Calculated properties

When the reaction Cl* + aniline → NHPh* + HCl on m-HfO2(-111) with surface chlorine in both bridging (6.9 nm⁻²) and terminal (2.3 nm⁻²) positions (1.31 nm² of surface per supercell) is calculated with r²SCAN+rVV10 (remark: this method missed its lab check on barriers; a lower path may exist; includes the strain of a crowded layer; the saddle may be that of another motion), the activation barrier (from the adsorbed state) is 1.52 eV and the transition-state energy (relative to the separated reactants) is 0.86 eV.
We ran rev-vdW-DF2//r²SCAN+rVV10 on the reaction Mo(CO)6 → Mo(CO)5* + CO* at a full inhibitor layer of 1,3-dimethylimidazol-2-ylidene (bound by IMe → C5H7N2* + ½ H2; 3.4 per nm²), less one molecule per cell, on TiN(100) (clean surface) (1.78 nm² of surface per supercell) (remark: not checked against measurements) and found that its reaction energy (from the separated reactants to the adsorbed products) is -0.57 eV.
We ran transition-state theory on ωB97M-V//r²SCAN+rVV10 on the reaction F* + Hf(MeCp)2Me(OMe) → Me* + Hf(MeCp)2F(OMe) (Hf(MeCp)2Me(OMe) = methoxo(methyl)bis(methylcyclopentadienyl)hafnium) on amorphous SiO2 with a surface F density of 4.1 nm⁻² (at a gas pressure of 10 Pa, in a 1.45 nm² simulation cell) (remark: r2SCAN+rVV10 missed its lab check on sticking probabilities; a lower path may exist; one patch of a glass that a learned potential made; the adsorbed molecule has a nearly broken bond; the slab has a lower form; with estimated vibrations) and found that its log10 of the rate constant of the reaction from the adsorbed state in s⁻¹ (250 °C) is 0.2.
When MoCl5 adsorbed on Ru(0001), with a quarter layer of O in hcp hollows (2×2) (1.01 nm² cell) is calculated with r²SCAN+rVV10, the shortest distance from the molecule's Mo to the surface's O is 2.06 Å, the shortest distance from the molecule's Mo to the surface's Ru is 2.78 Å, the shortest distance from the molecule's Cl to the surface's Ru is 2.43 Å, the elongation of the molecule's most stretched Mo-Cl bond on adsorption is 14 % and the net Bader charge of the adsorbed molecule is -0.64 e.